With PBEsol, we obtain for cubic Mg3HgSe4 (P-43m) a cell volume per atom of 26.8 Å³/atom.
Calculations on Ag2ZnGa (Cmmm) with PBEsol yield a cell volume per atom of 15.8 Å³/atom.